DFT results

According to r2SCAN+U+rVV10, FrFe₂Cl₆ (C2, no. 5) has an average volume of francium atoms by Bader partitioning of 43.9 Å³, an average volume of iron atoms by Bader partitioning of 12.5 Å³ and an average volume of chlorine atoms by Bader partitioning of 33.8 Å³.
According to DFT-r2SCAN, Sc8PdAu2 (C2/m) has a fractional change in magnetic moment per fractional change in volume of 0.11 and a bulk modulus −V(∂P/∂V) of 80.6 GPa.